{"compound": "amorphous 1:2:1 indium-gallium-zinc oxide", "system": "O atom (bonded to 1 Ga and 3 Zn; 3.99 Å from the defect) at an O vacancy (charge 0; the missing O was bonded to 1 In and 2 Ga; nearest metals Ga at 1.4 Å, In at 1.7 Å, Ga at 2.9 Å, Zn at 3.3 Å and Ga at 3.4 Å)", "method": "HSE06 on r2SCAN geometries", "remark": "such values missed their lab check; a learned potential made the glass", "¹⁷O QCC (C_Q) [MHz]": -3.78}